- AgRhS2 [R-3m]: LDA average electron effective mass 0.26 m_0
- Sn₂ZrSe₅Te [No. 8]: r2SCAN+rVV10 DOS within ~0.4 eV of EF 0.179 states/eV per atom